Computed values

HfZrO4 (P-3m1), +2.25% shear strain between [1-100] and [11-20] | PET-OMat-S+D3(BJ) (machine-learned potential) | energy relative to the unstrained cell 2.963 meV/atom | shear stress 3.087 GPa
AgAl (P-6m2), +1.6% biaxial strain in the (0001) plane | EAM (force field) (remark: doubtful: it relaxed to a cell whose proportions differ from the given one's by over 8%) | energy relative to the unstrained cell 5.022 meV/atom | mean in-plane stress, positive in tension 2.804 GPa
V₃MoO₈ (No. 12), -0.75% biaxial strain in the (001) plane | GGA-PBEsol (remark: doubtful) | energy relative to the unstrained cell 0.937 meV/atom | mean in-plane stress, positive in tension -1.770 GPa
BaSnGe3O9 (P-6c2), +1.2% biaxial strain in the (10-10) plane | rigid-ion Morse (force field) | energy relative to the unstrained cell 2.613 meV/atom | mean in-plane stress, positive in tension 2.167 GPa
CuCoGe₂ (No. 31), +0.5% biaxial strain in the (100) plane | SevenNet-0 (machine-learned potential) | energy relative to the unstrained cell 0.101 meV/atom | mean in-plane stress, positive in tension 0.232 GPa
RbCs₃ClI₃ (No. 166), +2% biaxial strain in the (10-10) plane, other dimensions held | GGA-PBEsol | energy relative to the unstrained cell 3.065 meV/atom | mean in-plane stress, positive in tension 0.559 GPa
In₄Te₂SeS (No. 156), +4.5% shear strain between [0001] and [1-100] | PBE+D3(BJ) | energy relative to the unstrained cell 1.792 meV/atom | shear stress 0.336 GPa
Mn₂BaAs₂ (No. 139), +1% biaxial strain in the (001) plane, other dimensions held | CHGNet 0.3.0 (machine-learned potential) | energy relative to the unstrained cell 1.175 meV/atom | mean in-plane stress, positive in tension 0.779 GPa
Cs2PdF6 (Fm-3m), +2% uniaxial strain along [111] | GGA-PBEsol | energy relative to the unstrained cell 0.527 meV/atom | uniaxial stress, positive in tension 0.368 GPa
NiO (No. 166), +2.4% biaxial strain in the (11-20) plane | rigid-ion Morse (force field) | energy relative to the unstrained cell 12.15 meV/atom | mean in-plane stress, positive in tension 8.520 GPa
AlPtMo₃Nb₃ (No. 146), -1% uniaxial strain along [0001] | PET-OMAD-S (machine-learned potential) | energy relative to the unstrained cell 1.067 meV/atom | uniaxial stress, positive in tension -2.123 GPa
AlBiSc₂O₆ (No. 146), +4.5% shear strain between [11-20] and [0001] | PET-OMat-S+D3(BJ) (machine-learned potential) | energy relative to the unstrained cell 5.499 meV/atom | shear stress 3.193 GPa
Ga₂BaAs₂ (No. 14), +2.4% biaxial strain in the (001) plane, other dimensions held | GGA-PBE | energy relative to the unstrained cell 7.246 meV/atom | mean in-plane stress, positive in tension 1.762 GPa
MgGeN₂ (No. 156), +2% biaxial strain in the (0001) plane | r²SCAN | energy relative to the unstrained cell 9.710 meV/atom | mean in-plane stress, positive in tension 6.172 GPa
Ta2NbC3 (P-6m2), -3% uniaxial strain along [0001], other dimensions held | r²SCAN (remark: doubtful: the k-mesh, or the interpolation on it, may be too coarse) | energy relative to the unstrained cell 25.54 meV/atom | uniaxial stress, positive in tension -22.82 GPa
rocksalt SnSe (No. 225), +0.75% uniaxial strain along [001] | LDA | energy relative to the unstrained cell 0.720 meV/atom | uniaxial stress, positive in tension 1.151 GPa
β-quartz SiO₂, +1% uniaxial strain along [1-100] | AM05 | energy relative to the unstrained cell 0.557 meV/atom | uniaxial stress, positive in tension 1.308 GPa
SnMgO₂ (No. 74), +1.5% uniaxial strain along [010], other dimensions held | LDA | energy relative to the unstrained cell 2.558 meV/atom | uniaxial stress, positive in tension 3.359 GPa
trigonal Te (No. 152), +1.5% biaxial strain in the (10-10) plane, other dimensions held | PBE+D3(BJ) | energy relative to the unstrained cell 4.324 meV/atom | mean in-plane stress, positive in tension 1.406 GPa
SiGe (P-3m1), +0.8% biaxial strain in the (11-20) plane | Tersoff (force field) | energy relative to the unstrained cell 1.534 meV/atom | mean in-plane stress, positive in tension 1.427 GPa
SnMg₂GeO₆ (No. 146), +1% biaxial strain in the (11-20) plane | MACE-MPA-0 (machine-learned potential) | energy relative to the unstrained cell 2.118 meV/atom | mean in-plane stress, positive in tension 3.116 GPa
NiFeB₂ (No. 31), +2.25% shear strain between [001] and [010] | GGA-PBE | energy relative to the unstrained cell 1.602 meV/atom | shear stress 2.892 GPa
zincblende GaN, +0.8% uniaxial strain along [001] | PET-OMAD-S (machine-learned potential) | energy relative to the unstrained cell 0.355 meV/atom | uniaxial stress, positive in tension 1.301 GPa
Ni₂PtPdO₄ (No. 12), -2.4% biaxial strain in the (100) plane | MACE-MPA-0 (machine-learned potential) | energy relative to the unstrained cell 9.653 meV/atom | mean in-plane stress, positive in tension -6.433 GPa
LuFe6Ge3Si3 (P-6m2), +0.8% uniaxial strain along [0001] | SevenNet-l3i5 (machine-learned potential) | energy relative to the unstrained cell 0.894 meV/atom | uniaxial stress, positive in tension 2.702 GPa
Zn₂HgCdSe₄ (No. 156), +2% biaxial strain in the (11-20) plane | MACE-MPA-0 (machine-learned potential) | energy relative to the unstrained cell 5.368 meV/atom | mean in-plane stress, positive in tension 1.595 GPa
Na₆SbBi (No. 187), +2% uniaxial strain along [0001], other dimensions held | LDA | energy relative to the unstrained cell 1.763 meV/atom | uniaxial stress, positive in tension 0.965 GPa
Co₄GeSi₃ (No. 146), +1% uniaxial strain along [0001] | GGA-PBEsol | energy relative to the unstrained cell 0.948 meV/atom | uniaxial stress, positive in tension 2.897 GPa
BaSi₂ (No. 191), +1% uniaxial strain along [1-100], other dimensions held | MACE-MPA-0 (machine-learned potential) | energy relative to the unstrained cell 0.535 meV/atom | uniaxial stress, positive in tension 0.656 GPa
Al₂Ga₃AsSb₄ (No. 8), -1% biaxial strain in the (001) plane | GGA-PBEsol | energy relative to the unstrained cell 1.841 meV/atom | mean in-plane stress, positive in tension -1.028 GPa
GaInN₂ (No. 156), -3% biaxial strain in the (11-20) plane | PET-OMAD-S (machine-learned potential) | energy relative to the unstrained cell 20.70 meV/atom | mean in-plane stress, positive in tension -8.089 GPa
cubic K3Bi (Fm-3m), +2% uniaxial strain along [110], other dimensions held | r²SCAN | energy relative to the unstrained cell 1.296 meV/atom | uniaxial stress, positive in tension 0.533 GPa